Computed values

| Compound | Symmetry | Functional | Remark | Result |
|---|---|---|---|---|
| Au5ScZn6 | Immm | DFT (r2SCAN) | - | reflectance at 450 nm 69 %; reflectance at 550 nm 73 %; reflectance at 633 nm 70 %; reflectance at 650 nm 70 % |
| As4HfNi3PdZr2 | Pm | DFT (r2SCAN) | - | cell volume per atom 16.7 A^3/atom |
| Br6CaCsTm | P312 | r2SCAN+rVV10 | - | average Cs Bader charge 0.88 e; average Ca Bader charge 1.56 e; average Tm Bader charge 2.05 e; average Br Bader charge -0.75 e |
| GePd3Se | Pmc2_1 | DFT (r2SCAN) | - | average Pd Bader charge -0.10 e; average Ge Bader charge 0.54 e; average Se Bader charge -0.24 e |
| N4Ti2Zr | Cmcm | DFT (r2SCAN) | metallic, and in good metals electrons carry most of the heat | bulk-to-shear modulus ratio 1.55; vl 9.32 km/s; transverse sound velocity 5.49 km/s; average sound velocity 6.08 km/s; Debye temp. 830 K; theoretical minimum κL 2.4 W/(m K) |
| Bi2LaLi3 | P-3m1 | DFT (r2SCAN) | - | energy above the convex hull 0.0 meV per atom; cohesive energy of the solid 3.09 eV atom⁻¹; theoretical density 6.50 g/cm^3; formation energy E_f calculated with spin–orbit coupling (SOC) -0.865 eV atom⁻¹ |
| Sb4Sn5Te | Immm | r2SCAN+rVV10 | - | E_form -0.05 eV atom⁻¹ |
| Rb2Se5 | P212121 | r2SCAN+rVV10 | - | E_form -0.71 eV atom⁻¹ |
| Bi3InTe4 | I4/mmm | r2SCAN+rVV10 | - | electric field gradient Vzz at In 1.37 ×10²¹ V/m²; EFG asymmetry (In) 0.00; In quadrupolar coupling constant CQ (absolute value) 25.5 MHz; frequency of the uppermost In NQR line 4.25 MHz |
| Rh2Pt5Cu2 | C2/m | DFT (r2SCAN) | - | electric field gradient Vzz at Rh -1.55 ×10²¹ V/m²; EFG asymmetry (Rh) 0.45; electric field gradient Vzz at Cu 1.51 ×10²¹ V/m²; EFG asymmetry (Cu) 0.10; Cu quadrupolar coupling constant CQ (absolute value) 8.02 MHz; frequency of the uppermost Cu NQR line 4.02 MHz |
| BiEuO8P2 | I-4m2 | hybrid DFT (HSE06) | - | calculated band-gap energy 2.79 eV |
| Al2FeH10Zr6 | P-62c | DFT (r2SCAN) | - | net spin moment 0.00 μ_B/atom |
| Ni3RhW | P2_1/m | DFT (r2SCAN) | - | orbital-resolved DOS at EF for W 5d (eV⁻¹ per W atom) 0.69; orbital-resolved DOS at EF for Ni 3d (eV⁻¹ per Ni atom) 0.64; orbital-resolved DOS at EF for Rh 4d (eV⁻¹ per Rh atom) 0.89 |
| In8La2Mn | P4/mmm | DFT (r2SCAN) | - | C11 94.1 GPa; C12 24.0 GPa; C13 37.9 GPa; C33 98.0 GPa; C44 32.6 GPa; C66 30.3 GPa |
| ZrP2O7 | Pa-3 | DFT (r2SCAN) | - | bulk-to-shear modulus ratio 2.67; vl 8.40 km/s; transverse sound velocity 4.20 km/s; average sound velocity 4.71 km/s; Debye temp. 566 K; theoretical minimum κL 1.5 W/(m K) |
| BFrS2 | R-3c | r2SCAN+rVV10 | - | E_form -1.00 eV atom⁻¹ |